{"compound": "TaVAl6", "space_group": "P4/mmm", "system": "Ti substituting for Ta, 1 in 4", "method": "PBEsol", "substitutional energy [eV]": -0.4}
{"compound": "Sn4Cu3PdLa2", "space_group": "C222, #21", "system": "gallium substitutional on tin (site 2 of 3), 1 in 12", "method": "HSE06", "remark": "doubtful: it includes the strain energy of another functional's geometry", "substitutional energy [eV]": 0.0}
{"compound": "ordered CdSe0.625Te0.375", "space_group": "Pm, #6", "system": "chlorine substitutional on selenium (site 1 of 5), 1 in 10", "method": "N12", "remark": "doubtful: it includes the strain energy of another functional's geometry", "substitutional energy [eV]": 0.5}
{"compound": "Zr4Co7Ge6", "space_group": "Im-3m", "system": "Cd substituting for Zr, 1 in 8", "method": "PBEsol", "substitutional energy [eV]": 2.8}
{"compound": "distorted 1T-niobium ditelluride", "system": "cadmium substitutional on niobium (site 2 of 2), 1 in 9", "method": "r²SCAN+SOC", "remark": "doubtful: it includes the strain energy of another functional's geometry", "substitutional energy [eV]": 2.0}
{"compound": "CdMg2Se2Te", "space_group": "Cm, #8", "system": "mercury substitutional on cadmium, 1 in 6", "method": "PET-MAD-S 1.6 (machine-learned potential)", "substitutional energy [eV]": 0.9}
{"compound": "NiFeB", "space_group": "Pnma, #62", "system": "carbon substitutional on boron, 1 in 8", "method": "r2SCAN", "substitutional energy [eV]": 1.7}
{"compound": "MoSc3O6", "space_group": "R-3, #148", "system": "lanthanum substitutional on scandium, 1 in 12", "method": "HSE06", "substitutional energy [eV]": 1.2}
{"compound": "Al3ZnSr2", "space_group": "Cm, #8", "system": "barium substitutional on strontium (site 2 of 2), 1 in 8", "method": "N12", "remark": "doubtful: it includes the strain energy of another functional's geometry", "substitutional energy [eV]": 0.1}
{"compound": "gamma′-AlCu3", "system": "silver substitutional on copper (site 2 of 2), 1 in 24", "method": "MACE-MPA-0 (machine-learned potential)", "substitutional energy [eV]": 0.5}
{"compound": "SnRh6Hf", "space_group": "P4/mmm, #123", "system": "lead substitutional on tin, 1 in 4", "method": "PET-OMat-S (machine-learned potential)", "substitutional energy [eV]": 1.3}
{"compound": "TiS (titanium monosulfide)", "space_group": "P63/mmc, #194", "system": "carbon substitutional on sulfur, 1 in 18", "method": "LDA", "remark": "doubtful: it includes the strain energy of another functional's geometry", "substitutional energy [eV]": 3.2}